Simulation summary

At the r²SCAN+rVV10 level, a top Al atom (originally bonded to 2 O and 2 F) carrying 3 Cl (the surface has 3 F fewer) on amorphous-phase Al<sub>2</sub>O<sub>3</sub>, θ(F) = 7.2 nm⁻² (1.11 nm² surface cell) (remark: a state may be metastable; one patch of a glass that a learned potential made; the surface is metastable, as it has a lower form) shows a Bader charge of the Al atom of 2.50 e, a total Bader charge of the ligands of -2.46 e, an outward displacement of the Al atom of 0.91 Å, a length of the Al atom's shortest bond to the surface of 1.82 Å and a number of the Al atom's remaining bonds to the surface of 1. At the r²SCAN+rVV10 level, the added Al atom (originally bonded to 5 F) carrying 1 NH3 on α-AlF3(01-12) with one added AlF3 unit (1.92 nm² cell) (remark: a state may be metastable) shows a Bader charge of the Al atom of 2.62 e, a total Bader charge of the ligands of 0.05 e, an outward displacement of the Al atom of 0.38 Å, a length of the Al atom's shortest bond to the surface of 1.80 Å and a number of the Al atom's remaining bonds to the surface of 3. According to DFT-HSE06, Al_Ti in the TiN(001)/m-HfO<sub>2</sub>(010)/TiN(001) stack (in the interfacial atomic layer of the electrode at interface 1, 5 N and 1 O nearest neighbours, areal density 9.4×10¹³ cm⁻²) (remark: one site in one model) has a Bader charge of the Al atom of 2.53 e.